DFT results

A complex of a substitutional Ti impurity at the Hf site and a H interstitial defect (Ti_Hf–Hᵢ) in monoclinic hafnium dioxide (total spin moment of 1 μB in the 0 charge state and 0 μB in the -1 charge state, with a metastable structure in the 0 charge state) was studied in HISS (remark: one charge is never the lowest (negative U); a lower electronic state was found; one vibration describes it poorly; the host also self-traps holes; such values missed their lab check), where its photoluminescence linewidth at 0 K for recombination of a valence-band hole with the defect in charge state -1 equals 0.58 eV. Within HSE06, a substitutional W impurity at the Al site (W_Al) in w-aluminum nitride (spin-polarized, total moment 0 μB at charge state +3 and 1 μB at charge state +2) (remark: such values missed their lab check) is found to have a full width at half maximum of the emission band at 0 K for electron capture at charge +3 of 0.52 eV and a photoluminescence linewidth at 0 K for recombination of a valence-band hole with the defect in charge state +2 of 0.53 eV. Al on Si's site next to a vacancy of N in beta-Si3N4 [P63/m] (on the N site with 3 Si neighbours at a mean 1.73 Å, net spin 1 μB at charge +1 and 0 μB at charge 0) was studied in HISS (remark: one charge is never the lowest (negative U); such values missed their lab check), where its full width at half maximum of the emission band at 0 K for electron capture at charge +1 equals 0.68 eV. Within r2SCAN, a complex of a substitutional B impurity at the C site and a Si vacancy (B_C–V_Si) in 4H-silicon carbide [P6₃mc, no. 186] (Si at the h site, C at the k site, total moment 1 μB for q = 0 and 2 μB for q = -1, metastable geometry for q = 0) (remark: the same atoms are lower as another defect; may be a broken-symmetry spin state; such values missed their lab check) is found to have a full width at half maximum of the emission band at 0 K for electron capture at charge 0 of 0.31 eV and a photoluminescence linewidth at 0 K for recombination of a valence-band hole with the defect in charge state -1 of 0.30 eV.